Computed values

orthorhombic thallium calcium bromide (Cmcm, orthorhombic); r2SCAN+rVV10; heat of formation -1.78 eV/atom
rhombohedral Cu₂FeS₈Zr₃ (R3̄m, rhombohedral); r2SCAN shifted to the HSE06 gap; refractive index perpendicular to the c axis at 589 nm 3.27; nc(589 nm) 2.99